Calculated properties

1. SnMgS2, 2D form, uniaxial strain εxx = +1%, x ∥ shortest lattice vector: PBE energy relative to the unstrained structure 0.307 meV atom⁻¹, 2D uniaxial stress σ (positive in tension) 0.336 N/m